Q: What does HSE give for LuO4S3Sc3 (Amm2)?
A: The mean distance from Sc to its 4 nearest neighbours is 2.104 Å.